| formula | system | theory | remark | lowest optical phonon at the zone centre (negative if imaginary) [cm⁻¹] |
|---|---|---|---|---|
| wolframite-type NiMoO4 | -2.4% uniaxial deformation along [100] | PET-OMat-S (machine-learned potential) | not the ground state | 112.2 |